Simulation summary

Cr at the coincidence interface of Mo(110) with Ti-terminated TiN(111) (substituting on the most compressed Mo site, one solute atom per 0.98 nm², matched at 14:13 surface cells, rotated by 0.8°, TiN strained by 0.2% and -2.7%) was studied in r²SCAN (remark: not checked against measurements; an idealized interface, with no sites tried inside the TiN), where its segregation energy from a substitutional site in bulk Mo (negative if bound) equals 0.01 eV.